First-principles data

Si at the Rh(111)/TaN(0001) coincidence interface with N-terminated WC-type TaN, minimum-energy site, areal solute density 1/1.00 nm⁻², commensurate 16:13 surface cells, θ = 13.9°, ε(TaN) = 1.5%, 1.5% by r²SCAN (remark: an idealized interface, with no sites tried inside the TaN) => shortest Si-N distance from the solute 1.80 Å, Bader charge of the Si solute 1.24 e, Voronoi volume of the Si solute 12.2 Å³
Si in place of Ru at the RuAl(110) / TiN(111) (N-terminated) coincidence interface, minimum-energy site, areal solute density 1/1.64 nm⁻², commensurate 13:21 surface cells, θ = 11.3°, ε(TiN) = 1.7%, -1.2% by r²SCAN (remark: an idealized interface, with no sites tried inside the TiN) => shortest Si-N distance from the solute 1.79 Å, Bader charge of the Si solute 0.26 e, Hirshfeld magnetic moment of the Si solute 0.00 μB, Voronoi volume of the Si solute 12.3 Å³